Calculated properties

r2SCAN meta-GGA gives IrAsSe [No. 29] (absolute temperature 300 K) a 3rd-order/2nd-order force ratio in percent for thermal displacements with classical statistics of 10, a percentage contribution of four-phonon processes to the scattering of heat-carrying phonons of 2 and a 100 × κ_C/(κ_P + κ_C) of 0.00.